{"formula": "HfPtSe4", "sg": "P2/m", "xc": "r2SCAN+rVV10", "remark": "doubtful: the gap is so narrow that the bands may be inverted", "harmonic mean of the directional hole effective masses [m_e]": 0.317}
{"formula": "BiSb7Te12", "sg": "R3m", "case": "(0001) in-plane biaxial strain of +2%", "xc": "PBE+D3(BJ)", "atomic volume [Å³ per atom]": 32.3}
{"formula": "zinc chloride (ZnCl2)", "case": "2D sheet", "xc": "PBE+U", "frequency of the lowest Γ-point optical mode (negative values denote imaginary frequencies) [cm⁻¹]": 115.6}
{"formula": "LiAuTe", "sg": "Fddd", "case": "+1.5% uniaxial strain along [010]", "xc": "DFT (PBE)", "energy difference ΔE with respect to the unstrained lattice [meV per atom]": 0.233, "uniaxial stress (+ tensile, − compressive) [GPa]": 0.204}
{"formula": "ZnPtAs2", "sg": "R3m", "xc": "PET-MAD-S 1.6 (machine-learned potential)", "frequency of the lowest Γ-point optical mode (negative values denote imaginary frequencies) [cm⁻¹]": 50.35}
{"formula": "ScBiSe2Te", "sg": "R3m", "xc": "PET-OMat-S+D3(BJ) (machine-learned potential)", "formation energy per atom [eV atom⁻¹]": -0.96}
{"formula": "In5Al2NAs6", "sg": "Imm2", "xc": "PET-OMAD-S+D3(BJ) (machine-learned potential)", "frequency of the lowest Γ-point optical mode (negative values denote imaginary frequencies) [cm⁻¹]": 33.47}
{"formula": "graphite (carbon)", "sg": "P63/mmc", "case": "(0001) in-plane biaxial strain of -2.4%", "xc": "GFN1-xTB (tight binding)", "energy difference ΔE with respect to the unstrained lattice [meV per atom]": 49.62, "average of the two in-plane principal stresses (tension taken as positive) [GPa]": -40.80}